Computed values

crystal  system  method  remark  result
amorphous InGaZnO$_4$ quenched at 270 K/ps  O atom (neighbours Ga at 1.87 Å (which has 4 O), Zn at 1.94 Å (3 O), In at 2.11 Å (4 O); 2.48 Å from the defect) at an O vacancy holding one H (charge 0; as H on metal; the missing O was bonded to 2 In and 2 Zn; nearest metals Zn at 1.7 Å, Zn at 1.7 Å, In at 2.7 Å, Ga at 3.0 Å and In at 3.2 Å)  r2SCAN  a learned potential made the glass; the structure isn't a minimum in HSE06; it may ionize in a larger cell; this form is never the stable one in HSE06  atomic s spin population ρ$_s$ in the PAW sphere 0.006 electrons; atomic p spin population (PAW sphere) 0.063 electrons
a-In–Ga–Zn–O with cation ratio In:Ga:Zn = 1:3:6  H atom (neighbours In at 1.76 Å (which has 4 O), Zn at 1.91 Å (4 O); nearest O at 2.34 and 2.77 Å) at an O vacancy holding one H (charge 0; as H on metal; the missing O was bonded to 1 In and 2 Zn; nearest metals Zn at 1.8 Å, In at 2.2 Å, Zn at 2.5 Å, Zn at 2.8 Å and Zn at 3.0 Å)  LAK on r2SCAN geometries  a learned potential made the glass; it may ionize in a larger cell; this form is never the stable one in HSE06  atomic s spin population ρ$_s$ in the PAW sphere 0.002 electrons
a-InGaO (In:Ga = 1:5)  O atom (neighbours Ga at 1.87 Å (which has 3 O), Ga at 1.88 Å (5 O), Ga at 1.94 Å (5 O); 3.18 Å from the defect) at an O vacancy (charge +1; the missing O was bonded to 1 In and 3 Ga; nearest metals Ga at 1.9 Å, Ga at 2.2 Å, Ga at 2.3 Å, In at 2.5 Å and Ga at 3.4 Å)  HSE06 on r2SCAN geometries  a learned potential made the glass; this form is never the stable one in HSE06  atomic s spin population ρ$_s$ in the PAW sphere 0.009 electrons; atomic p spin population (PAW sphere) 0.037 electrons
a-InGaO (In:Ga = 3:1)  O atom (neighbours In at 2.03 Å (which has 4 O), In at 2.07 Å (5 O), In at 2.20 Å (6 O); 2.48 Å from the defect) at an O vacancy (charge +1; the missing O was bonded to 2 In and 1 Ga; nearest metals Ga at 1.8 Å, In at 2.1 Å, In at 2.7 Å, In at 2.9 Å and In at 3.7 Å)  HSE06 on r2SCAN geometries  a learned potential made the glass; this form is never the stable one in HSE06  atomic s spin population ρ$_s$ in the PAW sphere 0.003 electrons; atomic p spin population (PAW sphere) 0.044 electrons
a-In–Ga–Zn–O with cation ratio In:Ga:Zn = 4:1:1  O atom (neighbours In at 2.19 Å (which has 6 O), In at 2.25 Å (6 O), In at 2.32 Å (5 O), In at 2.35 Å (5 O); 2.6 Å from the defect) at an O vacancy (charge +1; the missing O was bonded to 3 In; nearest metals In at 1.8 Å, In at 2.3 Å, In at 2.7 Å, In at 3.8 Å and In at 3.9 Å)  LAK on r2SCAN geometries  a learned potential made the glass; it may ionize in a larger cell; this form is never the stable one in HSE06  atomic s spin population ρ$_s$ in the PAW sphere 0.010 electrons; atomic p spin population (PAW sphere) 0.063 electrons
a-In–Ga–Zn–O with cation ratio In:Ga:Zn = 2:1:3  O atom (neighbours Ga at 1.87 Å (which has 4 O), Zn at 2.13 Å (4 O), In at 2.20 Å (5 O), In at 2.26 Å (4 O); 2.77 Å from the defect) at an O vacancy (charge +1; the missing O was bonded to 2 In and 1 Zn; nearest metals In at 2.1 Å, In at 2.3 Å, Zn at 2.3 Å, In at 3.0 Å and In at 3.2 Å)  r2SCAN  a learned potential made the glass; this form is never the stable one in HSE06  atomic s spin population ρ$_s$ in the PAW sphere 0.007 electrons; atomic p spin population (PAW sphere) 0.051 electrons
a-In–Ga–Zn–O with cation ratio In:Ga:Zn = 2:1:1  In atom (neighbours O at 2.01, 2.07, 2.12, 2.25 and 2.29 Å; nearest metal Zn at 3.10 Å; 1.98 Å from the defect) at an O vacancy (charge +1; the missing O was bonded to 3 In and 1 Ga; nearest metals In at 1.9 Å, In at 2.0 Å, Ga at 2.4 Å, In at 2.8 Å and Zn at 3.3 Å)  HSE06 on r2SCAN geometries  a learned potential made the glass; it may ionize in a larger cell; this form is never the stable one in HSE06  atomic s spin population ρ$_s$ in the PAW sphere 0.011 electrons; atomic p spin population (PAW sphere) 0.013 electrons; net spin of d character in the atom's projector augmented-wave sphere 0.007 electrons
amorphous Ga-Zn oxide (Ga:Zn = 1:2)  Zn atom (neighbours O at 1.90, 1.91, 2.04 and 2.06 Å; nearest metal Zn at 2.65 Å; 3.97 Å from the defect) at an O vacancy holding one H (charge 0; as H on metal; the missing O was bonded to 2 Ga and 2 Zn; nearest metals Ga at 1.8 Å, Zn at 2.6 Å, Zn at 2.8 Å, Zn at 3.3 Å and Ga at 3.4 Å)  LAK on r2SCAN geometries  a learned potential made the glass; this form is never the stable one in HSE06  atomic s spin population ρ$_s$ in the PAW sphere 0.001 electrons; atomic p spin population (PAW sphere) 0.001 electrons; net spin of d character in the atom's projector augmented-wave sphere 0.002 electrons
a-GaZnO (Ga:Zn = 5:1)  Ga atom (neighbours O at 1.82, 1.84, 1.86 and 1.97 Å; nearest metal Ga at 3.08 Å; 4.47 Å from the defect) at an O vacancy holding one H (charge 0; as H on metal; the missing O was bonded to 3 Ga; nearest metals Ga at 1.8 Å, Ga at 2.0 Å, Ga at 2.1 Å, Ga at 3.2 Å and Ga at 3.4 Å)  LAK on r2SCAN geometries  a learned potential made the glass; it may ionize in a larger cell; this form is never the stable one in HSE06  atomic s spin population ρ$_s$ in the PAW sphere 0.010 electrons; atomic p spin population (PAW sphere) 0.004 electrons; net spin of d character in the atom's projector augmented-wave sphere 0.000 electrons
a-In–Ga–Zn–O with cation ratio In:Ga:Zn = 1:3:2  Zn atom (neighbours O at 1.95, 1.97, 2.05 and 2.43 Å; nearest metal Ga at 2.70 Å; 1.87 Å from the defect) at an O vacancy holding one H (charge 0; as H on metal; the missing O was bonded to 2 Ga and 1 Zn; nearest metals Ga at 1.7 Å, Zn at 1.9 Å, Ga at 1.9 Å, Ga at 2.9 Å and Zn at 3.5 Å)  r2SCAN  a learned potential made the glass; this form is never the stable one in HSE06  atomic s spin population ρ$_s$ in the PAW sphere 0.036 electrons; atomic p spin population (PAW sphere) 0.048 electrons; net spin of d character in the atom's projector augmented-wave sphere 0.018 electrons
amorphous In-Zn oxide (In:Zn = 1:3)  In atom (neighbours O at 2.06, 2.07, 2.17, 2.27, 2.36 and 2.46 Å; nearest metal Zn at 3.17 Å; 3.31 Å from the defect) at interstitial H (charge 0; as H on metal; nearest metals Zn at 1.7 Å, Zn at 2.1 Å, Zn at 2.8 Å, Zn at 3.0 Å and Zn at 3.1 Å)  LAK on r2SCAN geometries  a learned potential made the glass; the structure isn't a minimum in HSE06; this form is never the stable one in HSE06  atomic s spin population ρ$_s$ in the PAW sphere -0.001 electrons; atomic p spin population (PAW sphere) -0.001 electrons; net spin of d character in the atom's projector augmented-wave sphere 0.000 electrons
a-In–Ga–Zn–O with cation ratio In:Ga:Zn = 5:1:6  In atom (neighbours O at 2.11, 2.12, 2.13, 2.15 and 2.25 Å; nearest metal Zn at 2.99 Å; 2.02 Å from the defect) at an O vacancy holding one H (charge 0; as H on metal; the missing O was bonded to 2 In and 2 Zn; nearest metals In at 1.8 Å, In at 2.0 Å, In at 2.5 Å, Zn at 2.5 Å and Zn at 2.8 Å)  LAK on r2SCAN geometries  a learned potential made the glass; it may ionize in a larger cell; this form is never the stable one in HSE06  atomic s spin population ρ$_s$ in the PAW sphere 0.026 electrons; atomic p spin population (PAW sphere) 0.033 electrons; net spin of d character in the atom's projector augmented-wave sphere 0.012 electrons
a-InGaO (In:Ga = 1:2)  Ga atom (neighbours O at 1.82, 1.87, 1.90 and 1.90 Å; nearest metal Ga at 2.99 Å; 5.39 Å from the defect) at an O vacancy holding one H (charge 0; as H on metal; the missing O was bonded to 1 In and 3 Ga; nearest metals Ga at 2.1 Å, In at 2.1 Å, Ga at 2.3 Å, Ga at 2.4 Å and Ga at 3.3 Å)  r2SCAN  a learned potential made the glass; this form is never the stable one in HSE06  atomic s spin population ρ$_s$ in the PAW sphere 0.004 electrons; atomic p spin population (PAW sphere) 0.004 electrons; net spin of d character in the atom's projector augmented-wave sphere 0.001 electrons
a-In–Ga–Zn–O with cation ratio In:Ga:Zn = 3:1:1  In atom (neighbours O at 2.05, 2.14, 2.19 and 2.30 Å; nearest metal Zn at 3.01 Å; 2.12 Å from the defect) with the most spin in its sphere at an O vacancy (charge +1; the missing O was bonded to 4 In; nearest metals In at 2.1 Å, In at 2.2 Å, In at 2.5 Å, In at 2.6 Å and In at 3.6 Å)  LAK on r2SCAN geometries  a learned potential made the glass; the structure isn't a minimum in HSE06; this form is never the stable one in HSE06  atomic s spin population ρ$_s$ in the PAW sphere 0.071 electrons; atomic p spin population (PAW sphere) 0.074 electrons; net spin of d character in the atom's projector augmented-wave sphere 0.008 electrons
a-In–Ga–Zn–O with cation ratio In:Ga:Zn = 3:1:2  O atom (neighbours Ga at 1.90 Å (which has 4 O), Zn at 2.04 Å (3 O), In at 2.17 Å (6 O), In at 2.49 Å (6 O); 3.14 Å from the defect) at an O vacancy (charge +1; the missing O was bonded to 1 In, 1 Ga and 2 Zn; nearest metals Zn at 2.1 Å, Zn at 2.1 Å, In at 2.5 Å, Ga at 2.9 Å and Ga at 3.2 Å)  HSE06 on r2SCAN geometries  a learned potential made the glass; it may ionize in a larger cell; this form is never the stable one in HSE06  atomic s spin population ρ$_s$ in the PAW sphere 0.007 electrons; atomic p spin population (PAW sphere) 0.027 electrons
a-InZnO (In:Zn = 1:2)  O atom (neighbours Zn at 1.95 Å (which has 4 O), Zn at 1.99 Å (4 O), Zn at 2.06 Å (4 O), In at 2.22 Å (4 O); 2.88 Å from the defect) at an O vacancy holding one H (charge 0; as H on metal; the missing O was bonded to 1 In and 3 Zn; nearest metals In at 1.9 Å, Zn at 1.9 Å, In at 2.4 Å, In at 2.6 Å and Zn at 3.2 Å)  LAK on r2SCAN geometries  a learned potential made the glass; it may ionize in a larger cell; this form is never the stable one in HSE06  atomic s spin population ρ$_s$ in the PAW sphere 0.005 electrons; atomic p spin population (PAW sphere) 0.051 electrons
a-GaZnO (Ga:Zn = 1:1)  Zn atom (neighbours O at 1.97, 1.99, 1.99 and 2.04 Å; nearest metal Ga at 2.77 Å; 5.29 Å from the defect) at an O vacancy (charge +1; the missing O was bonded to 2 Ga and 1 Zn; nearest metals Ga at 1.5 Å, Ga at 2.0 Å, Zn at 2.1 Å, Ga at 3.3 Å and Ga at 3.4 Å)  HSE06 on r2SCAN geometries  a learned potential made the glass; this form is never the stable one in HSE06  atomic s spin population ρ$_s$ in the PAW sphere 0.002 electrons; atomic p spin population (PAW sphere) 0.002 electrons; net spin of d character in the atom's projector augmented-wave sphere 0.001 electrons
amorphous In-Ga-Zn oxide (In:Ga:Zn = 4:2:3)  In atom (neighbours O at 2.06, 2.16, 2.18 and 2.29 Å; nearest metal Zn at 3.00 Å; 2.11 Å from the defect) with the most spin in its sphere at an O vacancy (charge +1; the missing O was bonded to 3 In and 1 Zn; nearest metals Zn at 2.0 Å, In at 2.1 Å, In at 2.6 Å, In at 3.1 Å and Zn at 3.6 Å)  r2SCAN  a learned potential made the glass; it may ionize in a larger cell; this form is never the stable one in HSE06  atomic s spin population ρ$_s$ in the PAW sphere 0.083 electrons; atomic p spin population (PAW sphere) 0.042 electrons; net spin of d character in the atom's projector augmented-wave sphere 0.008 electrons
a-GaZnO (Ga:Zn = 2:1)  Ga atom (neighbours O at 1.83, 1.83, 1.87 and 1.87 Å; nearest metal Ga at 2.94 Å; 2.49 Å from the defect) at an O vacancy holding two H (charge +1; as two H on metals; the missing O was bonded to 2 Ga and 2 Zn; nearest metals Ga at 2.2 Å, Zn at 2.4 Å, Ga at 2.4 Å, Zn at 2.6 Å and Ga at 3.6 Å)  r2SCAN  a learned potential made the glass; this form is never the stable one in HSE06  atomic s spin population ρ$_s$ in the PAW sphere -0.002 electrons; atomic p spin population (PAW sphere) -0.003 electrons; net spin of d character in the atom's projector augmented-wave sphere -0.001 electrons
a-In–Ga–Zn–O with cation ratio In:Ga:Zn = 2:3:1  O atom (neighbours Ga at 1.82 Å (which has 3 O), Ga at 2.10 Å (5 O), In at 2.30 Å (5 O), In at 2.35 Å (6 O); 3.01 Å from the defect) at an O vacancy (charge +1; the missing O was bonded to 1 In and 2 Ga; nearest metals Ga at 1.8 Å, In at 2.1 Å, Ga at 2.6 Å, Ga at 3.4 Å and Ga at 3.7 Å)  LAK on r2SCAN geometries  a learned potential made the glass; this form is never the stable one in HSE06  atomic s spin population ρ$_s$ in the PAW sphere 0.005 electrons; atomic p spin population (PAW sphere) 0.055 electrons
amorphous In-Ga oxide (In:Ga = 2:1)  Ga atom (neighbours O at 1.84, 1.85 and 1.87 Å; nearest metal Ga at 3.07 Å; 1.89 Å from the defect) with the most spin in its sphere at an O vacancy (charge +1; the missing O was bonded to 2 In and 2 Ga; nearest metals Ga at 1.8 Å, Ga at 1.9 Å, In at 2.6 Å, In at 2.9 Å and Ga at 3.4 Å)  HSE06 on r2SCAN geometries  a learned potential made the glass; this form is never the stable one in HSE06  atomic s spin population ρ$_s$ in the PAW sphere 0.085 electrons; atomic p spin population (PAW sphere) 0.101 electrons; net spin of d character in the atom's projector augmented-wave sphere 0.012 electrons
amorphous Ga2O3  Ga atom (neighbours O at 1.80, 1.83, 1.85 and 1.90 Å; nearest metal Ga at 2.78 Å; 4.29 Å from the defect) at an O vacancy (charge +1; the missing O was bonded to 2 Ga; nearest metals Ga at 1.9 Å, Ga at 2.9 Å, Ga at 3.1 Å, Ga at 3.4 Å and Ga at 3.5 Å)  HSE06 on r2SCAN geometries  a learned potential made the glass; this form is never the stable one in HSE06  atomic s spin population ρ$_s$ in the PAW sphere 0.001 electrons; atomic p spin population (PAW sphere) 0.001 electrons; net spin of d character in the atom's projector augmented-wave sphere 0.000 electrons
a-GaZnO (Ga:Zn = 1:5)  O atom (neighbours Zn at 1.93 Å (which has 3 O), Zn at 1.94 Å (4 O), Zn at 2.04 Å (4 O), Zn at 2.10 Å (4 O); 2.91 Å from the defect) at an O vacancy (charge +1; the missing O was bonded to 4 Zn; nearest metals Zn at 1.5 Å, Zn at 2.0 Å, Zn at 2.0 Å, Zn at 2.9 Å and Zn at 3.5 Å)  r2SCAN  a learned potential made the glass; this form is never the stable one in HSE06  atomic s spin population ρ$_s$ in the PAW sphere 0.004 electrons; atomic p spin population (PAW sphere) 0.052 electrons